DFT (PBEsol) run on orthorhombic CaCsI3 (space group Cmcm), Te on the I site (5-fold site), 1 in 18 finished: substitution energy E_sub = 2.43 eV
DFT-LDA run on rhombohedral SnAuMg4 (space group R-3m), Mn on the Mg site (10-fold site), 1 in 16 (remark: doubtful: it includes the strain energy of another functional's geometry) finished: substitution energy E_sub = 2.03 eV
DFT (PBEsol) run on Ba2PtAl (space group R3m) finished: enthalpy of formation = -0.56 eV/atom
DFT (PBEsol) run on SrIrCuZn (space group R3m) finished: density of states within about 0.4 eV of the Fermi energy = 0.460 states/eV per atom
EAM (force field) run on monoclinic Au3Pt2Fe (space group Cm) finished: bulk modulus B0 = 204 GPa
DFT (PBEsol) run on cubic AlCr4Te8 (space group F-43m) finished: cell volume per atom = 26.1 Å³ per atom
AM05 run on tetragonal Mo5W4Nb (space group P4/mmm) finished: density of states within about 0.2 eV of the Fermi energy = 0.577 states/eV per atom
hybrid DFT (HSE06) run on tetragonal GaIn2Zr (space group I4/mmm), neutral Ga vacancy, 36-atom cell finished: density of states within about 0.4 eV of the Fermi energy = 0.326 states/eV per atom